SrMg2Ag4 (I4/mmm)
functional: r2SCAN
width of hyperbolic range: 0.00 eV
mean interband ε2 from 800 to 2500 nm: 42

CuAu4ZnAl2 (R-3m)
functional: r2SCAN
width of hyperbolic range: 0.00 eV
mean interband ε2 from 800 to 2500 nm: 13

Mg5Rh2 (P6_3/mmc)
functional: r2SCAN
width of hyperbolic range: 0.00 eV
mean interband ε2 from 800 to 2500 nm: 45

LaMg3Zn3 (P6_3/m)
functional: r2SCAN
width of hyperbolic range: 0.00 eV
mean interband ε2 from 800 to 2500 nm: 55

YAu2Al3 (C2/m)
functional: r2SCAN
width of hyperbolic range: 0.00 eV
mean interband ε2 from 800 to 2500 nm: 42

ZrRh3Al2 (P4/mmm)
functional: r2SCAN
width of hyperbolic range: 0.00 eV
mean interband ε2 from 800 to 2500 nm: 22

TbPd2Ge2 (I4/mmm)
functional: r2SCAN
width of hyperbolic range: 0.00 eV
mean interband ε2 from 800 to 2500 nm: 25

LaMg8Ir4 (I4/mmm)
functional: r2SCAN
width of hyperbolic range: 0.00 eV
mean interband ε2 from 800 to 2500 nm: 37

YMgCo2Ge2 (P-3m1)
functional: r2SCAN
width of hyperbolic range: 0.00 eV
mean interband ε2 from 800 to 2500 nm: 24

ordered LaIn0.5Al0.5 (Imm2)
functional: r2SCAN
width of hyperbolic range: 0.00 eV
mean interband ε2 from 800 to 2500 nm: 36

CaPdZn2 (Cmcm)
functional: r2SCAN
width of hyperbolic range: 0.00 eV
mean interband ε2 from 800 to 2500 nm: 43

Ca2Pd2Zn (C2/c)
functional: r2SCAN
width of hyperbolic range: 0.00 eV
mean interband ε2 from 800 to 2500 nm: 30